DFT results

When Na2Ga2STe3 (P3m1) is calculated with PET-OMAD-S (machine-learned potential) (remark: doubtful: it includes the strain energy of another functional's geometry), the formation energy per atom is -0.1 eV per atom.
We ran r²SCAN on rhombohedral ordered Si<sub>0.5</sub>Ge<sub>0.5</sub> (R-3m) (+1.5% biaxial strain in (0001), no Poisson relaxation) and found that its average nearest-neighbor distance is 2.413 Å, its d<sub>min</sub>(Ge–first shell) is 2.413 Å and its d<sub>max</sub> from Ge to its first coordination shell is 2.450 Å.